4H-SiC covered by a-Ga₀.₆Ba₀.₄O₁.₃; dielectric-dependent PBE0 (remark: a learned potential made the glass); calculated E_g,ins: 5.180 eV
indium (101) bonded to corundum-type alumina (11−20); r²SCAN+rVV10 (remark: this method failed a lab check: a work of adhesion's change between two substrates); interface separation energy: 0.56 J/m2; work of adhesion (capped at twice the metal surface energy): 0.56 J/m2; equilibrium wetting angle θ_eq: 86 deg; vs observed: In on Al2O3: work of adhesion 0.245 J/m² (liquid metal, sessile drop)
copper tantalum selenide (110) on an InGaAs₂ (112) [zincblende (110)] substrate; r²SCAN+rVV10 with HSE06 band edges; E_v(Cu₃TaSe₄) - E_v(InGaAs₂): -0.34 eV; E_c(Cu₃TaSe₄) - E_c(InGaAs₂): 1.50 eV
HfRh₃ in contact with 3C-SiC (100); r²SCAN with HSE06 band edges (remark: this method failed its lab check); electron injection barrier: 0.59 eV; hole injection barrier: 1.64 eV
LaRh2 on H-terminated diamond(110); r²SCAN with HSE06 band edges (remark: this method failed its lab check); electron injection barrier: 3.83 eV; hole injection barrier: 1.46 eV
Fddd TiSi2(111) on P-3m1 BaMg2As2(0001); r²SCAN+rVV10 with HSE06 band edges (remark: this method failed a lab check: a barrier's change between two metals on one substrate); electron injection barrier: 0.50 eV; hole injection barrier: 1.08 eV
strontium molybdate (001) with a scandium diboride (11-20) overlayer; r²SCAN+rVV10; minimum interfacial distance: 1.48 angstrom; interfacial dipole: 0.43 eV
F-43m InSb(110) on P-4m2 CdZnTe2(100) [zincblende (110)]; r²SCAN+rVV10 with dielectric-dependent hybrid r²SCAN band edges (remark: not checked against measurements); E_v(InSb) - E_v(CdZnTe₂): 0.91 eV; E_c(InSb) - E_c(CdZnTe₂): -0.84 eV
trichromium silicide in contact with 3C-SiC (110); DFT-r2SCAN; interface energy: 2.99 J/m2
junction between lanthanum scandate and KₓAg₁₋ₓTaO₃ (x = 0.5), coherently strained to (001)-oriented K₀.₅Ag₀.₅TaO₃; a dielectric-dependent hybrid + SOC; E_v(LaScO₃) - E_v(K₀.₅Ag₀.₅TaO₃): -0.203 eV; calculated energy gap of LaScO₃: 6.209 eV; calculated energy gap of K₀.₅Ag₀.₅TaO₃: 3.584 eV
single-layer tungsten disulfide covered by a-Si₀.₈Zr₀.₂O₂; dielectric-dependent PBE0 (remark: a learned potential made the glass; this method failed its lab check); calculated E_g,ins: 8.981 eV
tungsten carbide (10-10)/magnesium cyanamide (01-12) interface; r²SCAN+rVV10 with HSE06 band edges (remark: this method failed a lab check: a barrier's change between two metals on one substrate); electron injection barrier: 3.00 eV; hole injection barrier: 2.03 eV
InGaP₂ (100) [zincblende (110)] on a zinc silicon arsenide (110) substrate; DFT-HSE06 (remark: not checked against measurements); E_v(InGaP₂) - E_v(ZnSiAs₂): -0.23 eV; E_c(InGaP₂) - E_c(ZnSiAs₂): -0.13 eV
iridium (110) with a lanthanum zirconate (110) overlayer; r²SCAN+rVV10 (remark: this method missed its lab check); film's through-thickness static dielectric constant κ: 27.9
TiPt₃ in contact with gallium arsenide (100); r²SCAN with HSE06 band edges (remark: this method failed its lab check); electron injection barrier: 0.83 eV; hole injection barrier: 0.39 eV
K₂HgO₂ (110) with an osmium (0001) overlayer; r²SCAN+rVV10; minimum interfacial distance: 1.86 angstrom; interfacial dipole: 3.25 eV
Mo(110) on MoO2(−101) (tugarinovite structure); r²SCAN+rVV10; interface separation energy: 3.29 J/m2; work of adhesion (capped at twice the metal surface energy): 3.29 J/m2; equilibrium wetting angle θ_eq: 91 deg; interface distance d_int: 1.42 angstrom
tantalum (110)/single-layer palladium disulfide junction; r²SCAN+rVV10 with HSE06 band edges (remark: the sheet didn't stay whole; this method failed a lab check: a barrier's change between two contacts, against spectra); electron injection barrier: 1.325 eV; hole injection barrier: 0.912 eV
rhombohedral alumina (0001) on a platinum tetrafluoride (100) substrate; r²SCAN+rVV10 with HSE06 band edges; E_v(Al₂O₃) - E_v(PtF₄): 0.94 eV; E_c(Al₂O₃) - E_c(PtF₄): 5.84 eV
palladium in contact with aluminum nitride (000-1); DFT-r2SCAN; interface energy: 1.67 J/m2
barium ditelluride (100) with an aluminum antimonide (111)B overlayer; r²SCAN+rVV10; work of separation per unit area: 1.01 J/m2; minimum interfacial distance: 2.61 angstrom; interfacial dipole: 0.72 eV
vertical MoₓW₁₋ₓSe₂ (x = 0.75)/ZrSSe heterostructure of monolayers; HSE06 with r²SCAN's spin-orbit shift; calculated energy gap of ZrSSe: 1.376 eV; calculated energy gap of Mo₀.₇₅W₀.₂₅Se₂: 1.776 eV
magnesium selenide (100) with a lutetium pyrosilicate (110) overlayer; r²SCAN+rVV10; work of separation per unit area: 0.95 J/m2; minimum interfacial distance: 2.00 angstrom; interfacial dipole: -0.27 eV
Au(001)/β-Ga₂O₃(100) interface with F on the O site, 2.83×10¹⁴ atoms/cm²; DFT-HSE06 (remark: a lone dopant may differ; an idealized interface; the same calculation in r2SCAN failed its lab check on Si and Ge); electron Schottky barrier height: 0.36 eV; p-type Schottky barrier height: 3.82 eV